Calculated properties

Task: estimate the HSE06 with spin–orbit coupling result for electron carriers in RbV$_3$O$_8$ [P2$_1$/m, #11].
Answer: Seebeck coefficient (1e+18 cm⁻³ doping, 900 K) -734 μV K⁻¹, Seebeck coefficient (1e+19 cm⁻³ doping, 900 K) -535 μV K⁻¹, Seebeck coefficient (1e+20 cm⁻³ doping, 900 K) -337 μV K⁻¹ and Seebeck coefficient (1e+21 cm⁻³ doping, 900 K) -139 μV K⁻¹

Task: estimate the HSE06 with spin–orbit coupling result for electron carriers in palladium diarsenide [Pa$\bar{3}$, #205].
Answer: Seebeck coefficient (1e+18 cm⁻³ doping, 900 K) 30 μV K⁻¹, Seebeck coefficient (1e+19 cm⁻³ doping, 900 K) 29 μV K⁻¹, Seebeck coefficient (1e+20 cm⁻³ doping, 900 K) 21 μV K⁻¹ and Seebeck coefficient (1e+21 cm⁻³ doping, 900 K) -47 μV K⁻¹

Q: What does HSE06 with spin–orbit coupling give for electron carriers in LiGaRh$_4$O$_8$ [F$\bar{4}$3m, #216]?
A: The Seebeck coefficient (1e+18 cm⁻³ doping, 900 K) is -660 μV K⁻¹, the Seebeck coefficient (1e+19 cm⁻³ doping, 900 K) is -462 μV K⁻¹, the Seebeck coefficient (1e+20 cm⁻³ doping, 900 K) is -268 μV K⁻¹ and the Seebeck coefficient (1e+21 cm⁻³ doping, 900 K) is -104 μV K⁻¹.

Task: estimate the r2SCAN with spin–orbit coupling result for electrons in InSbTe3 [P21/m] (remark: The undoped crystal's own electrons and holes change the coefficient by 10 μV/K or more up to 10²⁰ per cm³ at 300 K, up to 10²⁰ at 600 K and up to 10²⁰ at 900 K, and the second set's often at heavier doping and lower temperature too. Those values hang on the overlap, and on giving electrons and holes the same relaxation time. r2SCAN can close a real gap. HSE06 gives these bands no gap).
Answer: Seebeck coefficient (1e+18 cm⁻³ doping, 900 K) -50 μV K⁻¹, Seebeck coefficient (1e+19 cm⁻³ doping, 900 K) -52 μV K⁻¹, Seebeck coefficient (1e+20 cm⁻³ doping, 900 K) -70 μV K⁻¹ and Seebeck coefficient (1e+21 cm⁻³ doping, 900 K) -75 μV K⁻¹

Q: What does r2SCAN with spin–orbit coupling give for valence-band holes in ZnGaAlSe$_4$ [I$\bar{4}$, #82]?
A: The Seebeck coefficient (1e+18 cm⁻³ doping, 900 K) is 736 μV K⁻¹, the Seebeck coefficient (1e+19 cm⁻³ doping, 900 K) is 538 μV K⁻¹, the Seebeck coefficient (1e+20 cm⁻³ doping, 900 K) is 342 μV K⁻¹ and the Seebeck coefficient (1e+21 cm⁻³ doping, 900 K) is 168 μV K⁻¹.

Task: estimate the r2SCAN with spin–orbit coupling result for valence-band holes in Pt$_5$GaP [P4/mmm, #123] (remark: The undoped crystal's own electrons and holes change the coefficient by 10 μV/K or more up to 10²⁰ per cm³ at 300 K, up to 10²¹ at 600 K and up to 10²¹ at 900 K, and the second set's often at heavier doping and lower temperature too. Those values, of which some even have their sign reversed, hang on the overlap, and on giving electrons and holes the same relaxation time. r2SCAN can close a real gap. HSE06 gives these bands no gap).
Answer: Seebeck coefficient (1e+18 cm⁻³ doping, 900 K) -3 μV K⁻¹, Seebeck coefficient (1e+19 cm⁻³ doping, 900 K) -3 μV K⁻¹, Seebeck coefficient (1e+20 cm⁻³ doping, 900 K) -2 μV K⁻¹ and Seebeck coefficient (1e+21 cm⁻³ doping, 900 K) 7 μV K⁻¹

Q: What does HSE06 with spin–orbit coupling give for valence-band holes in Ti$_7$Sn$_3$O$_{20}$ [Cmmm, #65]?
A: The Seebeck coefficient (1e+18 cm⁻³ doping, 900 K) is 706 μV K⁻¹, the Seebeck coefficient (1e+19 cm⁻³ doping, 900 K) is 508 μV K⁻¹, the Seebeck coefficient (1e+20 cm⁻³ doping, 900 K) is 313 μV K⁻¹ and the Seebeck coefficient (1e+21 cm⁻³ doping, 900 K) is 136 μV K⁻¹.

Q: What does HSE06 with spin–orbit coupling give for holes in Ba3LaScS6 [R-3c]?
A: The Seebeck coefficient (1e+18 cm⁻³ doping, 900 K) is 796 μV K⁻¹, the Seebeck coefficient (1e+19 cm⁻³ doping, 900 K) is 598 μV K⁻¹, the Seebeck coefficient (1e+20 cm⁻³ doping, 900 K) is 400 μV K⁻¹ and the Seebeck coefficient (1e+21 cm⁻³ doping, 900 K) is 207 μV K⁻¹.

Q: What does HSE06 with spin–orbit coupling give for electron carriers in NZP-type SrZr$_4$(PO$_4$)$_6$ (remark: The electrons are so heavy that they may hop rather than move in bands, which the calculation assumes)?
A: The Seebeck coefficient (1e+18 cm⁻³ doping, 900 K) is -799 μV K⁻¹, the Seebeck coefficient (1e+19 cm⁻³ doping, 900 K) is -600 μV K⁻¹, the Seebeck coefficient (1e+20 cm⁻³ doping, 900 K) is -402 μV K⁻¹ and the Seebeck coefficient (1e+21 cm⁻³ doping, 900 K) is -204 μV K⁻¹.

Task: estimate the r2SCAN with spin–orbit coupling result for electron carriers in In$_2$GaAs$_3$ [I$\bar{4}$m2, #119] (remark: The undoped crystal's own electrons and holes change the coefficient by 10 μV/K or more up to 10¹⁸ per cm³ at 600 K and up to 10¹⁸ at 900 K, and the second set's often at heavier doping and lower temperature too. Those values hang on the gap, and on giving electrons and holes the same relaxation time. r2SCAN usually makes a gap too narrow. HSE06 gives these bands a gap of 0.49 eV).
Answer: Seebeck coefficient (1e+18 cm⁻³ doping, 900 K) -118 μV K⁻¹ and Seebeck coefficient (1e+19 cm⁻³ doping, 900 K) -100 μV K⁻¹

Task: estimate the HSE06 with spin–orbit coupling result for electrons in Sn2B2O5 [P1].
Answer: Seebeck coefficient (1e+18 cm⁻³ doping, 900 K) -680 μV K⁻¹, Seebeck coefficient (1e+19 cm⁻³ doping, 900 K) -482 μV K⁻¹, Seebeck coefficient (1e+20 cm⁻³ doping, 900 K) -286 μV K⁻¹ and Seebeck coefficient (1e+21 cm⁻³ doping, 900 K) -104 μV K⁻¹

Q: What does HSE06 with spin–orbit coupling give for electrons in In2Te5(I) [Cc]?
A: The Seebeck coefficient (1e+18 cm⁻³ doping, 900 K) is -582 μV K⁻¹, the Seebeck coefficient (1e+19 cm⁻³ doping, 900 K) is -388 μV K⁻¹, the Seebeck coefficient (1e+20 cm⁻³ doping, 900 K) is -202 μV K⁻¹ and the Seebeck coefficient (1e+21 cm⁻³ doping, 900 K) is -75 μV K⁻¹.

Task: estimate the r2SCAN with spin–orbit coupling result for electrons in Mg2NF [I41/amd].
Answer: Seebeck coefficient (1e+18 cm⁻³ doping, 900 K) -488 μV K⁻¹, Seebeck coefficient (1e+19 cm⁻³ doping, 900 K) -292 μV K⁻¹ and Seebeck coefficient (1e+20 cm⁻³ doping, 900 K) -121 μV K⁻¹

Q: What does HSE06 with spin–orbit coupling give for holes in Ba4Bi2O [P21/m]?
A: The Seebeck coefficient (1e+18 cm⁻³ doping, 900 K) is 70 μV K⁻¹, the Seebeck coefficient (1e+19 cm⁻³ doping, 900 K) is 378 μV K⁻¹, the Seebeck coefficient (1e+20 cm⁻³ doping, 900 K) is 212 μV K⁻¹ and the Seebeck coefficient (1e+21 cm⁻³ doping, 900 K) is 59 μV K⁻¹.

Task: estimate the HSE06 with spin–orbit coupling result for holes in AgP3S6 [P2/c].
Answer: Seebeck coefficient (1e+18 cm⁻³ doping, 900 K) 766 μV K⁻¹, Seebeck coefficient (1e+19 cm⁻³ doping, 900 K) 567 μV K⁻¹, Seebeck coefficient (1e+20 cm⁻³ doping, 900 K) 369 μV K⁻¹ and Seebeck coefficient (1e+21 cm⁻³ doping, 900 K) 174 μV K⁻¹

Q: What does HSE06 with spin–orbit coupling give for holes in CaSn(BO3)2 [R-3]?
A: The Seebeck coefficient (1e+18 cm⁻³ doping, 900 K) is 866 μV K⁻¹, the Seebeck coefficient (1e+19 cm⁻³ doping, 900 K) is 668 μV K⁻¹, the Seebeck coefficient (1e+20 cm⁻³ doping, 900 K) is 470 μV K⁻¹ and the Seebeck coefficient (1e+21 cm⁻³ doping, 900 K) is 272 μV K⁻¹.

Q: What does HSE06 with spin–orbit coupling give for electron carriers in Cu$_2$MgSiTeSe$_3$ [Cm, #8]?
A: The Seebeck coefficient (1e+18 cm⁻³ doping, 900 K) is -458 μV K⁻¹, the Seebeck coefficient (1e+19 cm⁻³ doping, 900 K) is -271 μV K⁻¹ and the Seebeck coefficient (1e+20 cm⁻³ doping, 900 K) is -144 μV K⁻¹.

Q: What does r2SCAN with spin–orbit coupling give for electrons in Bi4Se3S3 [Pmc21] (remark: The undoped crystal's own electrons and holes change the coefficient by 10 μV/K or more up to 10¹⁸ per cm³ at 900 K, and the second set's often at heavier doping and lower temperature too. Those values hang on the gap, and on giving electrons and holes the same relaxation time. r2SCAN usually makes a gap too narrow. HSE06 gives these bands a gap of 1.11 eV)?
A: The Seebeck coefficient (1e+18 cm⁻³ doping, 900 K) is -427 μV K⁻¹, the Seebeck coefficient (1e+19 cm⁻³ doping, 900 K) is -423 μV K⁻¹, the Seebeck coefficient (1e+20 cm⁻³ doping, 900 K) is -233 μV K⁻¹ and the Seebeck coefficient (1e+21 cm⁻³ doping, 900 K) is -78 μV K⁻¹.

Task: estimate the r2SCAN with spin–orbit coupling result for electron carriers in K$_3$PdH$_5$ [P4/mbm, #127].
Answer: Seebeck coefficient (1e+18 cm⁻³ doping, 900 K) -724 μV K⁻¹, Seebeck coefficient (1e+19 cm⁻³ doping, 900 K) -526 μV K⁻¹, Seebeck coefficient (1e+20 cm⁻³ doping, 900 K) -330 μV K⁻¹ and Seebeck coefficient (1e+21 cm⁻³ doping, 900 K) -149 μV K⁻¹

Task: estimate the r2SCAN with spin–orbit coupling result for electrons in Tl3TaS4 [I-43m].
Answer: Seebeck coefficient (1e+18 cm⁻³ doping, 900 K) -669 μV K⁻¹, Seebeck coefficient (1e+19 cm⁻³ doping, 900 K) -472 μV K⁻¹, Seebeck coefficient (1e+20 cm⁻³ doping, 900 K) -281 μV K⁻¹ and Seebeck coefficient (1e+21 cm⁻³ doping, 900 K) -132 μV K⁻¹

Q: What does HSE06 with spin–orbit coupling give for electrons in Mg3BN3 [P4/mmm]?
A: The Seebeck coefficient (1e+18 cm⁻³ doping, 900 K) is -501 μV K⁻¹, the Seebeck coefficient (1e+19 cm⁻³ doping, 900 K) is -308 μV K⁻¹ and the Seebeck coefficient (1e+20 cm⁻³ doping, 900 K) is -136 μV K⁻¹.

Q: What does r2SCAN with spin–orbit coupling give for holes in CrB-type SrSi [Cmcm] (remark: The undoped crystal's own electrons and holes change the coefficient by 10 μV/K or more up to 10²¹ per cm³ at 300 K, up to 10²¹ at 600 K and up to 10²¹ at 900 K, and the second set's often at heavier doping and lower temperature too. Those values, of which some even have their sign reversed, hang on the overlap, and on giving electrons and holes the same relaxation time. r2SCAN can close a real gap)?
A: The Seebeck coefficient (1e+18 cm⁻³ doping, 900 K) is -9 μV K⁻¹, the Seebeck coefficient (1e+19 cm⁻³ doping, 900 K) is -9 μV K⁻¹, the Seebeck coefficient (1e+20 cm⁻³ doping, 900 K) is -8 μV K⁻¹ and the Seebeck coefficient (1e+21 cm⁻³ doping, 900 K) is -3 μV K⁻¹.

Task: estimate the HSE06 with spin–orbit coupling result for valence-band holes in Ag$_2$HgGeTe$_4$ [I$\bar{4}$, #82].
Answer: Seebeck coefficient (1e+18 cm⁻³ doping, 900 K) -62 μV K⁻¹, Seebeck coefficient (1e+19 cm⁻³ doping, 900 K) 305 μV K⁻¹, Seebeck coefficient (1e+20 cm⁻³ doping, 900 K) 213 μV K⁻¹ and Seebeck coefficient (1e+21 cm⁻³ doping, 900 K) 84 μV K⁻¹

Task: estimate the HSE06 with spin–orbit coupling result for electron carriers in CdZn$_7$Se$_8$ [F$\bar{4}$3m, #216].
Answer: Seebeck coefficient (1e+18 cm⁻³ doping, 900 K) -383 μV K⁻¹, Seebeck coefficient (1e+19 cm⁻³ doping, 900 K) -196 μV K⁻¹ and Seebeck coefficient (1e+20 cm⁻³ doping, 900 K) -66 μV K⁻¹